formula & case & functional & volume occupied by a single inserted Zn atom [Å3] & change in total magnetic moment of the cell on adding one Zn atom [μ_B] \\
\hline
rutile TiO$_{2}$ & Zn at an interstitial site & r2SCAN meta-GGA & 15.6 & 0.00 \\